First-principles data

clean (110) facet of Mo, reaction Hacac → acac* + H* (by O-H scission; Hacac = acetylacetone (enol)), in-plane cell area 1.12 nm² by optB88-vdW//r2SCAN+rVV10 (remark: r2SCAN+rVV10 missed its lab check on barriers) => activation barrier from the adsorbed state 0.55 eV, ΔE‡ relative to the separated reactants -1.88 eV
reaction of adsorbed RhCl3 with adsorbed H to form adsorbed RhCl2 and HCl on silicon-terminated RhSi(011) (MnP-type structure with b < a < c) by RPBE//rev-vdW-DF2 (remark: this method puts whole depositions too far uphill) => reaction energy with each species adsorbed separately 0.52 eV
single Pt atom on suspended 1H-MoS2 monolayer with a 21.8° 5-7 tilt grain boundary having S-S bonds, adsorption site, 120-atom periodic sheet by r2SCAN+rVV10 (remark: the cell has a second, opposite boundary) => highest occupied eigenvalue aligned to the electrostatic vacuum potential on the atom's side -5.41 eV, lowest unoccupied molecular orbital (LUMO) energy with respect to the vacuum on the atom's side of the sheet -5.37 eV
clean (110) surface of RuAl, C atom (bonded to 3 H and N; one of 6 alike) of intact adsorbed Sn(NMe2)4, surface coverage 1.00 nm⁻² by r2SCAN ΔSCF on r2SCAN+rVV10 geometries (remark: not checked against measurements; partly dissociated, with a bond stretched by over 18%; at best metastable, as a reacted form is lower) => C 1s binding energy shift with respect to C bound to 3 H and one N in gas-phase TDMASn after adding the work function of the adsorbate-free surface -1.14 eV, initial-state C 1s binding-energy shift vs. C bound to 3 H and N in Sn(NMe2)4(g), with the adsorbate-free surface's work function added 1.04 eV, final-state (screening) part of the C 1s shift (relative to C bonded to 3 H and N in gaseous Sn(NMe2)4, after adding the adsorbate-free surface's work function) -2.18 eV
single H atom trapped in an O vacancy in amorphous InGaZnO4, cooled at 3 K/ps, +1 charge state, H–Zn and H–In bond lengths 1.74 and 1.88 Å, shortest H···O distance 2.88 Å by r2SCAN (remark: a learned potential made the glass; this method's wavenumbers just missed their lab check) => highest harmonic vibrational frequency of H 1448 1/cm, Bader charge on H -0.41 e
slab model of the monoclinic Hf0.5Zr0.5O2 (-101) surface (P21/c, free-standing, 8 cation layers), ordered in alternate Hf and Zr planes, both in-plane lattice constants strained by -3%, zero adsorbate coverage by r2SCAN+rVV10 (remark: not checked against measurements) => mean bond distance from surface O to its 2 nearest-neighbor cations 2.01 Å, mean net Bader charge of surface O coordinated to 2 metal atoms -1.25 e, mean bond distance from surface O to its 3 nearest-neighbor cations 2.10 Å, mean net Bader charge of surface O coordinated to 3 metal atoms -1.32 e
the reaction SiH4* + Cl* → SiH3* + HCl* on Si-terminated C54-TiSi2(111) precovered with 10.3 Cl per nm², 1.36 nm² cell by r2SCAN+rVV10//rev-vdW-DF2 (remark: the same calculation in rev-vdW-DF2 missed its lab check on clean surfaces' barriers; the surface itself rearranges; the layer rearranges into a lower form than its reference; an adsorbed state may be short-lived; the layer has a lower arrangement that the search missed; the layer rearranges into a higher form than its reference, and a lower one may exist; may include a further rebuilding of the surface; a lower path may have been missed; only an estimate, as no saddle converged) => reverse Ea relative to isolated adsorbed products 1.54 eV
second transition state in the aqueous oxidation of the Si-Si bond of SiF-Si across the dimer of a nine-atom cage cut from Si(100) and capped with H (a cluster model of silicon) by peracetic acid, 3 further explicit waters, etchant at 1 mol/L, multistep oxidation; at this point: Si-O forms, Si-Si breaks, O-O breaks and 2 H transfers by B3LYP-D4/C-PCM => Si(central)–Si(leaving) bond length 2.481 Å, imaginary frequency magnitude 96 1/cm
a free-standing (11-20) film of 8 cation layers cut from hexagonal (P-3m1) La2O3, indexed on a 3.9 × 3.9 × 6.1 Å cell, bare by r2SCAN+rVV10 (remark: not checked against measurements) => size of the in-plane polar shift between the cation and anion sublattices in the middle of the film 0.031 Å, magnitude of the relative cation–anion displacement along the surface normal in the middle of the slab 0.000 Å
Si2CN4 (Aea2), In on the Si site by r2SCAN with HSE06 band edges (remark: a further charge may be stable; this method missed its lab check) => maximum stable charge state, q_max 0.00 e
bare Si(100), with buckled dimers (p(2×2)), Si atom (in H8NSi3; bonded to 2 H and N, and to Si of the surface) of reacted trisilylamine (split into H8NSi3 (on Si) and H (on Si)), coverage 0.85 per nm² by r2SCAN ΔSCF on r2SCAN+rVV10 geometries (remark: not checked against measurements; other products may be lower) => Si 2p3/2 photoelectron binding-energy shift ΔEb, taking Si bonded to 3 H and N in gaseous SiH3(NSi2H6) as zero -1.22 eV, initial-state part of the Si 2p3/2 shift (relative to Si bonded to 3 H and N in gaseous SiH3(NSi2H6)) 0.98 eV, final-state (screening) part of the Si 2p3/2 shift (relative to Si bonded to 3 H and N in gaseous SiH3(NSi2H6)) -2.20 eV
fluorinated α-Al2O3(0001), with 15.3 F per nm², reaction Al* + F* + CF3COOH(g) → Al(CF3COO)* + HF(g) at a top Al atom (originally bonded to 3 O and 3 F), 1.37 nm² cell by RPBE//r2SCAN+rVV10 (remark: not checked against measurements) => reaction energy ΔE for taking up the ligand 1.44 eV